Simulation summary

reconstructed, unterminated β-Si3N4(0001) slab, one impact of a neutral 25 eV Cl atom, at normal incidence, aim 0.1 Å from the highest Si, passing 0.10 Å from Si 0.6 Å beneath the top and 1.66 Å from N at the top, slab at T = 0 K; RPBE molecular dynamics (remark: not checked against measurements; one trajectory, not a mean); maximum depth d_max of Cl below the topmost host atom (negative above it): -0.60 angstrom; maximum recoil energy of any slab atom: 14.02 eV